Within HSEsol, the indium gallium aluminum nitride In2Ga3AlN6 (space group P3m1, no. 156) is found to have a theoretical maximum bandgap in the neighbourhood of the Fermi energy of 1.530 eV and a theoretical energy gap between occupied and unoccupied states of 1.530 eV.
Within HSE06 hybrid DFT, S at the I position (SI) in a sheet of cadmium iodide (CdI2) (biaxial strain ε_∥ = +1%, S doping level 7.14%) is found to have a theoretical maximum bandgap in the neighbourhood of the Fermi energy of 2.484 eV, a theoretical energy gap between occupied and unoccupied states of 1.189 eV, a total magnetization of the cell of 1 Bohr magnetons and a highest spin moment of any atom of 0.469 Bohr magnetons.